Computed values

At the PET-OMAD-S (machine-learned potential) level, the (11-20) surface of W2CO (P3m1) (7.3 Å film) shows a surface energy per unit area of 0.94 J/m2.

At the GGA-PBE level, the (100) surface of HfO2 (P42/nmc) (7.2 Å film) shows a surface energy per unit area of 0.94 J/m2.

According to PBE0@PBE, an ultrathin sheet of trigonal zirconium molybdate (#164) (1-layer-thick film) has a calculated band-gap energy of 5.75 eV.

According to GGA-PBE, F substituting for O (next to 1 Hf and 2 Ti) in HfTiO4 (I-4m2) (1 in 20) has an a-axis lattice constant of 3.949 angstrom, a cell length c of 10.11 angstrom, a mean distance between the dopant and its 3 nearest neighbours of 2.226 angstrom and a ΔV/V (per-atom volumes) of 0.981 %.